Mo3ZnSe4 [P1]; r2SCANh; ΔH_f -0.63 eV/atom
GaRh5Ti2 [Pbam]; r2SCAN meta-GGA; ΔH_f -0.84 eV/atom